Computed values

α-CdSO4 (Pmn21) by DFT-PBE => formation energy per atom -1.36 eV/atom; vs experiment: formation enthalpy -222.5 kcal/mol (298 K)
Hg₆ZnMgSeSTe₆ (R3m) by MACE-MPA-0 (machine-learned potential) => formation energy per atom -0.31 eV/atom
NbTiCN (P4/mmm) by DFT-PBE => formation energy per atom -1.12 eV/atom
SnCa₂O₄ (Pbam) by DFT-PBEsol => formation energy per atom -2.58 eV/atom
Al₃P₂As (Imm2) by DFT-PBE => formation energy per atom -0.58 eV/atom
Li₄Ge₄TaNb₃O₂₀ (Pm) by SevenNet-l3i5 (machine-learned potential) => formation energy per atom -2.22 eV/atom
BiSbSeTe₂ (C2/m) by PET-MAD-S 1.6+D3(BJ) (machine-learned potential) => formation energy per atom -0.29 eV/atom
TiGeO₄ (Cmmm) by DFT-PBE => formation energy per atom -2.25 eV/atom
Zn₃CdO₄ (P3m1) by MACE-MPA-0 (machine-learned potential) => formation energy per atom -1.43 eV/atom
BN (P6̄m2), ultrathin sheet, 1 layer by SevenNet-0 (machine-learned potential) (remark: doubtful: it includes the strain energy of another functional's geometry) => formation energy per atom -1.33 eV/atom
YCBr (C2/m) by PBE+D3(BJ) => formation energy per atom -1.26 eV/atom
SnGe₂O₆ (C2) by SevenNet-0 (machine-learned potential) => formation energy per atom -1.58 eV/atom
Al₃GaZn₂O₈ (R3̄m) by DFT-PBEsol => formation energy per atom -2.49 eV/atom
TaSe₂ (P6₃/mmc), ultrathin sheet, 1 layer by DFT (LDA) => formation energy per atom -0.78 eV/atom
TiZrN₂ (Pmmn) by PET-OMAD-S (machine-learned potential) => formation energy per atom -1.92 eV/atom
TaZr₃Hf₂N₆ (P3m1) by PET-MAD-S 1.6 (machine-learned potential) => formation energy per atom -1.84 eV/atom